Compound  Space group  System  experiment  Functional  Remark  Result
tetragonal Sr₂TiTaO₆ (strontium titanium tantalum oxide)  I4/m, No. 87  Zr dopant on a Ta site (Zr_{Ta}), substituted fraction x = 1/4  -  PET-OMat-S (machine-learned potential)  -  substitution energy -1.64 eV
V2N  I41/amd  -  -  WC  -  mean density of states in a window of roughly ±0.2 eV centred on E_F 0.878 states/eV per atom
monoclinic Co₂Ni₃Si₁₀ (cobalt nickel silicide)  C2/m, No. 12  neutral Si interstitial (Siᵢ), vs. pure elements, 45 atoms/cell  -  PET-OMat-S (machine-learned potential)  -  formation enthalpy 3.35 eV
In4AlPAs4  Cm  neutral Al interstitial, 30-atom cell  -  WC  doubtful  total spin magnetic moment of the cell 0.458 μB; largest single-site spin moment (m_max) 0.065 μB
gallium monosulfide  -  two-dimensional (2D) nanosheet  -  HSE06@PBE  -  electron affinity 3.58 eV
InAlAs2  R3m  -  -  rSCAN  -  calculated largest energy gap near the Fermi level 1.039 eV; calculated energy gap between occupied and unoccupied states 1.039 eV
zinc-blende SiGe  F-43m, No. 216  In dopant on a Si site (In_{Si}), substituted fraction x = 1/27  -  DFT-HSE06  doubtful: the step to a band edge, which was taken from another method's bands, may not hold here  calculated energy gap between occupied and unoccupied states 0.000 eV
monoclinic Sc₄YN₅ (scandium yttrium nitride)  C2/m, No. 12  neutral Sc vacancy (V_{Sc}) (site 2 of 2), vs. pure elements, 50 atoms/cell  -  DFT-r2SCAN  -  formation enthalpy 9.95 eV
monoclinic ZrSn₃Se₇S  Cm, No. 8  -  -  r²SCAN+D3(BJ)  -  D_calc 5.513 g/cm³; mean nearest-neighbour distance 2.652 Å; cell parameter a 13.20 Å; unit cell dimension b 7.618 Å; cell length c 6.186 Å; β angle of the conventional unit cell 90.47 deg
tetragonal Co-Cu-Al compound CoCuAl₄  P4/mmm, No. 123  neutral Al-on-Cu antisite (Al_{Cu}), vs. pure elements, 24 atoms/cell  -  DFT-PBEsol  -  formation enthalpy 1.09 eV
cubic magnesium monoxide  Fm-3m, No. 225  (110) face, 9.0 Å thin film  bulk MgO (Fm-3m): band gap = 7.8 eV (direct)  DFT-PBEsol  -  calculated electronic band gap 1.98 eV
orthorhombic In₂GaAsSb₂  Imm2, No. 44  -  -  PBE+D3  -  formation energy -0.16 eV/atom